With HSE06+BSE, we obtain for hexagonal yttrium oxide (space group P-3m1, #164) (+5.4% shear strain between [0001] and [11-20]) a refractive index at 589 nm with excitons of 2.167. When unstrained Y2O3 (Ia-3) is measured, the refractive index is 1.92 (mean index).
Calculations on Sr2SnO4 (space group Cmce) (-2% biaxial strain in the (100) plane) with HSE06+BSE yield a refractive index at 589 nm with excitons of 2.008.
Calculations on double perovskite Ba₂LuSbO₆ with HSE06+BSE yield a refractive index at 589 nm with excitons of 2.092.
Calculations on ordered Mg₀.₅Hg₀.₅S (space group R-3m, #166) (+1% biaxial strain in the (0001) plane) with HSE06+BSE yield a refractive index at 589 nm with excitons of 2.686.
With HSE06+BSE, we obtain for CdHfO3 (space group R-3) a refractive index at 589 nm with excitons of 2.192.
Calculations on NaIn₂GaF₆ (space group Fm-3m, #225) with HSE06+BSE yield a refractive index at 589 nm with excitons of 2.155.
Calculations on BeZnS₂ (space group R3m, #160) (-1.6% biaxial strain in the (0001) plane) with HSE06+BSE yield a refractive index at 589 nm with excitons of 2.519.
With HSE06+BSE, we obtain for monoclinic Ba₂BiTaO₆ a refractive index at 589 nm with excitons of 2.454.
Calculations on AlB₃N₄ (space group P-4m2, #115) (+1.5% uniaxial strain along [110]) with G0W0+BSE yield a refractive index at 589 nm with excitons of 2.154.
Calculations on ordered K₀.₅Na₁.₅Te (space group P-4m2, #115) (on the lattice of KNa3Se2) with HSE06+BSE yield a refractive index at 589 nm with excitons of 2.460.
Calculations on YAl₂N₃ (space group Cmc2₁, #36) (on the lattice of InAl2N3) with HSE06+BSE yield a refractive index at 589 nm with excitons of 2.344.
With HSE06+BSE, we obtain for pyrochlore lutetium titanate (space group Fd-3m, #227) (+1% biaxial strain in the (001) plane) a refractive index at 589 nm with excitons of 2.438.
With HSE06+BSE, we obtain for Ba2Ac2O4IBr (space group Amm2) a refractive index at 589 nm with excitons of 2.137.
With HSE06+BSE, we obtain for rock salt aluminum nitride a refractive index at 589 nm with excitons of 2.386. In the lab, AlN (wurtzite, P63mc) shows a refractive index of 2.1 (at 555 nm, 300 K).
With HSE06+BSE, we obtain for ordered Mg₀.₇₅Zn₀.₂₅O (space group P-43m, #215) a refractive index at 589 nm with excitons of 1.833.
With G0W0+BSE, we obtain for SrCa3F8 (space group Pm-3m) a refractive index at 589 nm with excitons of 1.516.